DFT results

GGA-PBEsol gives FePtNi in P3m1 (biaxially strained by -0.8% in the (11-20) plane) an electronic density of states near the Fermi level (within about 0.2 eV) of 0.872 states/eV per atom, a ⟨v_F⟩ of 3.971 10⁵ m/s, a spin polarisation near the Fermi level of -57.45 % and a largest atomic spin magnetic moment of 2.754 μB.

GGA-PBE predicts that Ba2PtCdC6 in Fm-3m has an electronic density of states near the Fermi level (within about 0.2 eV) of 1.091 states/eV per atom.

vdW-DF-cx gives anti-NiAs-type niobium nitride (external pressure of 15 GPa) an electronic density of states near the Fermi level (within about 0.2 eV) of 0.190 states/eV per atom and a ⟨v_F⟩ of 4.884 10⁵ m/s.

PW91 gives V3RuCo2Si3 in Imm2 (biaxially strained by -1.2% in the (001) plane) an electronic density of states near the Fermi level (within about 0.2 eV) of 0.488 states/eV per atom.